DFT results

Formula & Case & Theory & Remark & Bond length averaged over the N adatom's bonds to the host lattice [angstrom] \\
\hline
clean Si(001)-2×1, strained by +3.0% in its plane & reaction N (adatom) + Si (top layer) → N (top layer) + Si (adatom) (incorporation of an adatom), 2.51 nm² cell & r2SCAN+rVV10 & a bare dimer is flat rather than buckled in some state; on this stretched face a flat dimer may be lower & 1.64 \\